First-principles data

At the r2SCAN level, SiGeO4 (#1) shows an electron band mass of 0.58 mₑ.
At the PBE level, NaLaZr2O6 (#25) (at 6 GPa) shows an electron band mass of 0.80 mₑ.